Simulation summary

MgMnGeO4 [Pnma, #62] was studied in HSE, where its theoretical VBM–CBM gap equals 3.39 eV.
K2As [R-3m, #166] was studied in HSE, where its theoretical VBM–CBM gap equals 0.53 eV.
Cs2Rb4Be2O5 [C2/m, #12] was studied in HSE, where its theoretical VBM–CBM gap equals 3.79 eV.
Experiment gives Bi (phase not stated) a band gap of 0.8 eV (monolayer, planar honeycomb bonded to SiC(0001), topologically nontrivial gap). elemental bismuth [Pnma, #62] was studied in r²SCAN+rVV10, where its theoretical VBM–CBM gap equals 0.00 eV.